First-principles data

formula  symmetry  case  functional  remark  result
MgNi$_{4}$O$_{8}$  R$\bar{3}$m, #166  Cl$_{O}$ (3-fold site), 1 of 16 replaced  r2SCAN  not the ground state  net spin moment of the cell 5 μB; largest spin moment on one atom 1.670 μB
FeCo$_{2}$Ge$_{2}$  Pmma, #51  -  OFR2  -  calculated band gap 0.00 eV